At the r2SCAN meta-GGA level, Sc2In2GaN5 (R3m) shows a mean electron effective mass of 0.51 electron masses. According to MS-PBEl, BaAs2B2O7 (R32) has a formation energy of -2.1 eV per atom. According to rVV10, NbPt2S6 (C2/m) has a lowest optical phonon at the zone centre (negative if imaginary) of -99.95 cm⁻¹. According to PET-OMat-S (machine-learned potential), HgAl2SeTe3 (P1) has a volume of 32 Å³ per atom. At the HSE06+D3 level, C3IN (P2_1/m) (pressure: 1.5 GPa) shows a volume of 20 Å³ per atom. At the revPBE0 level, Ni2Ge3O8 (C2/m) shows a volume of 10 Å³ per atom. At the DFT (PBEsol) level, Ag2AlBSe4 (I-4) (remark: doubtful) shows a mean electronic relative permittivity of 8.390 and a long-wavelength refractive index (mean over directions) of 2.897. At the DFT (PBEsol) level, Ir2CuAl4 (R-3m) shows a lowest optical phonon at the zone centre (negative if imaginary) of 70.82 cm⁻¹. At the DFT (PBEsol) level, TiTa3 (P4/mmm) shows a density of states within about 0.2 eV of the Fermi level of 1.614 states/eV per atom and a mean Fermi velocity of 4.063 10⁵ m/s. At the r2SCAN+D3(BJ)-ATM level, Al2SeSI2 (P-1) (remark: doubtful) shows a mean electron effective mass of 0.51 electron masses. At the r2SCAN meta-GGA level, Pt5In (P-62m) shows a density of states within about 0.2 eV of the Fermi level of 1.027 states/eV per atom. At the HSE03 level, TiMo2CN2 (I4mm) shows a computed band gap of 0.0 eV.